Computed values

Within PET-MAD-S 1.6 (machine-learned potential), BaSiF6 (R-3) is found to have a formation energy from the elements of -3.82 eV per atom. As measured, BaSiF6 (R-3m) has a formation enthalpy of -677.42 kcal/mol.

BaHfAs2O8 (C2/m) was studied in DD-r²SCANH, where its calculated minimum direct band gap equals 8.030 eV.